Simulation summary

otherwise uncovered germanium (001) surface with 2×1 periodicity, reaction SbH2* → SbH* + H* (decomposition of an adsorbed fragment; the group's H moves to a surface Ge atom that is bonded to its site, and its Sb atom bonds to a surface Ge atom that is bonded to its site) at neighbouring atoms of two dimers in one row (Ge-SbH2 and Ge-H), surface cell area 2.56 nm²
functional: transition-state theory on rev-vdW-DF2//r2SCAN+rVV10
remark: r2SCAN+rVV10 missed its lab check on barriers; a state with two lone dangling bonds may have a lower, spin-polarized form
log10 of the rate constant of crossing the barrier in s⁻¹ (300 °C): 10.9
log10 of the rate constant of crossing the barrier in s⁻¹ (400 °C): 11.1
log10 of the rate constant of crossing the barrier in s⁻¹ (500 °C): 11.2

Al5Mo in R-3c, vacancy on the aluminum sublattice next to the nitrogen interstitial (V_Al–N_i), vacancy on the 12c Al site, in a hole beside the vacant site
functional: RPBE
remark: not checked against measurements; probably only metastable against splitting into two defects
formation energy relative to that of N's most stable site (extreme Al-rich limit, where a native defect costs no energy): 1.35 eV
formation energy relative to that of N's most stable site (extreme Mo-rich limit, where a native defect costs no energy): 0.85 eV
formation energy relative to that of N's most stable site (chemical potentials midway between their two extremes): 1.10 eV

zinc-blende gallium antimonide in F-43m, hydrogen interstitial next to substitutional zinc on the gallium site (H_i–Zn_Ga), charge 0, C3v symmetry, atom: the defect's H, with 1 Sb and 1 Zn as neighbours
functional: r2SCAN
bond angle Sb-H-Zn: 178 degrees

α-aluminum oxide, substitutional arsenic on the oxygen site (AsO), spin-polarized, total moment 0 μB at charge state +3 and 1 μB at charge state +2, not the lowest-energy structure but a metastable one at charge state +3
functional: r2SCAN
remark: it has rearranged away from the named sites; one charge is never the lowest (negative U); such barriers missed their lab check, and real ones can be far lower
Marcus capture barrier (electron capture at charge +3): 1.20 eV
classical capture barrier from the configuration-coordinate curves (hole capture at charge +2): 0.03 eV
Marcus capture barrier (hole capture at charge +2): 0.00 eV

TiSi2O6 (amorphous), one Ne atom, at one cell's bottleneck, in a ring of 1 Ti, 7 Si and 8 O atoms, centred 1.75 Å from the nearest atom of the undisturbed glass, closest contact Ne to O 2.46 Å
functional: r2SCAN on r2SCAN+rVV10 geometries
remark: not checked against measurements; a learned potential made the glass
barrier to permeation (highest point of the easiest path through the glass, relative to the free gas): 0.42 eV
barrier to diffusion (highest point of the easiest path through the glass, relative to the lowest site): 0.48 eV

HI/monoclinic HfO2(-111) adsorption system, bare surface, coverage 0.76 per nm², reacted: split into I (on Hf) and H (on O), 1 I-H bond opened
functional: RPBE-D3//r2SCAN+rVV10
remark: not checked against measurements; other products may be lower
reactive adsorption energy from the gas (negative if exothermic): -1.87 eV

wurtzite aluminum nitride, substitutional carbon on the nitrogen site next to substitutional carbon on the nitrogen site (CN–CN), q = +3, S = 1/2, approximate Cs symmetry
functional: HSE06
net spin on all the Al atoms: 0.25 electrons
net spin on all the C atoms: 0.62 electrons
net spin on all the N atoms: 0.12 electrons

dissociation of adsorbed Ir(CH2CHCH2)3 into adsorbed Ir(CH2CHCH2)2(CH2CHCH) and H on CO-precovered Ir(211) (7.7 CO per nm²), 1.82 nm² surface supercell
functional: harmonic transition-state theory on RPBE//rev-vdW-DF2
remark: may be too fast, as any rise to the separated fragments isn't counted; the reactant is unbound in this method, so this means little
log10 of the forward rate constant in s⁻¹ (200 °C): 4.2
log10 of the forward rate constant in s⁻¹ (300 °C): 5.7
log10 of the forward rate constant in s⁻¹ (400 °C): 6.8

surface reaction SiCl3I_ads → SiCl2I_ads + Cl_ads on NiSi(010) terminated by both Ni and Si atoms (axis convention b < a < c)
functional: harmonic transition-state theory on RPBE//rev-vdW-DF2
remark: only an estimate, as no saddle converged; the reactant is unbound in this method, so this means little
log10 of the forward rate constant in s⁻¹ (200 °C): 9.3
log10 of the forward rate constant in s⁻¹ (300 °C): 9.8
log10 of the forward rate constant in s⁻¹ (400 °C): 10.2

wurtzite GaN alloyed with Mg and Hf at 8.33% and 8.33% of the cation sites, respectively, film orientation (0001), biaxial strain +2%, one Ga40Mg4Hf4N48 SQS, switching path: uniform, via layered hexagonal
functional: LDA
remark: the same calculation in r2SCAN+rVV10 missed its lab check; real films switch at far lower fields
intrinsic coercive field from the path's steepest slope (forward): 28.2 MV/cm
intrinsic coercive field from the path's steepest slope (backward): 27.9 MV/cm

amorphous Ga-Zn-O with Ga:Zn = 1:1, O atom (bonded to 2 Ga and 1 Zn at 1.80 to 1.98 Å), pristine structure from quench run 4
functional: r2SCAN with semicore states
remark: such values missed their lab check; a learned potential made the glass
quadrupole coupling C_Q of ¹⁷O: 4.56 MHz

In on free-standing pristine graphene under +6% biaxial strain (tensile), as adsorbed
functional: r2SCAN+rVV10
remark: this method missed its lab check
distance from the sheet's mid-plane: 2.38 Å

carbon (C) in Fd-3m, substitutional zirconium dopant (ZrC), energetically preferred configuration in each charge state
functional: HSE06
change in formation energy at a hydrostatic volume change of -1.5% (charge 0): 701 meV
change in formation energy at a hydrostatic volume change of +1.5% (charge 0): -686 meV
change in formation energy at -2% biaxial strain in the (001) plane in the most favourable orientation (charge 0): 1631 meV
change in formation energy at +2% biaxial strain in the (001) plane in the most favourable orientation (charge 0): -1621 meV
change in formation energy at -1% strain under uniaxial stress along [110] in the most favourable orientation (charge 0): 276 meV
change in formation energy at +1% strain under uniaxial stress along [110] in the most favourable orientation (charge 0): -520 meV

Si(111) fully capped with H on top Si sites, 7.8 nm⁻² of which have been exchanged for Br, one impact of a neutral 25 eV Ar atom, θ = 0°, impact point 0.1 Å from the uppermost Si atom, impact parameter 0.10 Å to an Br at +2.2 Å and 0.10 Å to an Si at 0 Å relative to the top, T_s = 0 K, depth positive below the highest host atom, negative above
functional: r2SCAN molecular dynamics
remark: one trajectory, not a mean
kinetic energy of the slab (at 48.1 fs): 16.60 eV
kinetic energy of the slab (at 88.7 fs): 11.74 eV
kinetic energy of the slab (at 465.4 fs): 2.44 eV

rutile titanium dioxide, substitutional yttrium on the titanium site (YTi), charge 0, spin 1/2, about C1 symmetry, nucleus: O with 3 Ti at 1.94 to 2.00 Å, 2.76 Å from the atom with the most spin
functional: HSE06
remark: the sign means little, as η is near 1
quadrupole coupling eQVzz/h of ¹⁷O: 1.76 MHz
field-gradient asymmetry η: 0.98

short-circuited TiN(111)/Hf0.5Zr0.5O2(001)/TiN(111) capacitor with a polar Pca2_1 film and Ti-terminated electrodes, 8 cation planes thick, ordered alloy, rock-salt TiN strained to fit the film, single domain, polarization counted from cubic fluorite, with Si in place of all the outermost cations at its top interface, polarized away from the top interface, planes counted from the interface that the polarization points away from
functional: r2SCAN+rVV10
remark: not checked against measurements; an interface reacted; the film became distorted at an interface
mean cation Bader charge in cation plane 1: 2.36 e
mean cation Bader charge in cation plane 2: 2.68 e
mean cation Bader charge in cation plane 3: 2.67 e
mean cation Bader charge in cation plane 4: 2.67 e
mean cation Bader charge in cation plane 5: 2.67 e
mean cation Bader charge in cation plane 6: 2.64 e

calcium fluoride (CaF2) in Fm-3m, substitutional oxygen on the fluorine site (OF), total magnetic moment 1 μB for q = 0 and 0 μB for q = -1
functional: HSE06
remark: from an extrapolated curve; such barriers missed their lab check, and real ones can be far lower
Marcus capture barrier (electron capture at charge 0): 1.32 eV
classical capture barrier from the configuration-coordinate curves (hole capture at charge -1): 0.71 eV
Marcus capture barrier (hole capture at charge -1): 0.61 eV

formation of Cu(NH2)2I from CuI and N2H4 by gas-phase oxidative addition
functional: ωB97M-V//ωB97X-D3(BJ)
remark: this method missed its lab check on activation energies; spin-contaminated; part of the path wasn't followed, so the barrier may be higher
transition-state enthalpy at 298 K (relative to the separated reactants, singlet path): 31.8 kJ/mol

the reaction Ru(acac)2(CO)2* → Ru(acac)(CO)2* + acac* on Al-terminated RuAl(100) precovered with 2.5 CH3 per nm², 1.61 nm² cell, acac: acetylacetonate
functional: rev-vdW-DF2
remark: this method missed its lab check on clean surfaces' barriers; the clean surface was searched harder than the layer; it binds differently on the clean surface
energy of the transition state less that on the clean surface, both relative to the gas: 0.08 eV

reaction ScI3* + Al* → ScI2* + AlI* on Al/Sc-terminated Al3Sc(111) precovered with 16.4 Al per nm², 1.16 nm² surface supercell
functional: rev-vdW-DF2
remark: this method missed its lab check on clean surfaces' barriers; the surface itself rearranges; the layer rearranges into a lower form than its reference; an adsorbed state may be short-lived; a lower minimum lies just before the saddle
activation barrier from the separately adsorbed reactants: 0.39 eV

(Mg, Si) co-doped layered hexagonal AlN with 16.7% Mg and 16.7% Si on the cation sites, layers held flat, in-plane cell vectors of the wurtzite phase's (0001) plane scaled by +1% biaxial strain, one special quasi-random Al32Mg8Si8N48 cell
functional: LDA
remark: the same calculation in HSE06 missed its lab check
calculated band gap (counting any defect levels): 3.0 eV

dissociation of adsorbed MoI4 into adsorbed MoI3 and I on C2H5-precovered Mo(110) (3.6 C2H5 per nm²), 1.12 nm² surface supercell
functional: harmonic transition-state theory on rev-vdW-DF2
remark: this method missed its lab check on clean surfaces' barriers; an adsorbed state may be short-lived; it may split as it lands; the barrier may be too high, as the path starts above the reactants' lowest state; the saddle has no imaginary mode on a rigid slab; the layer rearranges into a higher form than its reference, and a lower one may exist; may be too fast, as any rise to the separated fragments isn't counted
log10 of the forward rate constant in s⁻¹ (200 °C): 9.1
log10 of the forward rate constant in s⁻¹ (300 °C): 9.7
log10 of the forward rate constant in s⁻¹ (400 °C): 10.2

periclase (magnesium oxide), substitutional scandium on the magnesium site next to substitutional sodium on the magnesium site (ScMg–NaMg), charge 0, atom: Na with 6 O at 2.19 to 2.24 Å, part of the defect
functional: r2SCAN ΔSCF
remark: such values missed their lab check, which had only other elements
core-level Na 1s binding-energy shift (relative to Na on Mg's site at charge -1): 0.51 eV
initial-state part of the Na 1s shift (relative to Na on Mg's site at charge -1): 0.53 eV
final-state (screening) part of the Na 1s shift (relative to Na on Mg's site at charge -1): -0.02 eV

one chlorine atom introduced into the amorphous W4N structure, averaged over structural models, ZPE neglected
functional: PBEsol on rescaled r2SCAN geometries
remark: not checked against measurements; a most stable site has a host atom moved to another place, and a lower one may have been missed; an unconverged hop may be higher; for H in metallic glasses such barriers are mostly above the measured ones; a learned potential made the glass
activation energy of diffusion: 3.13 eV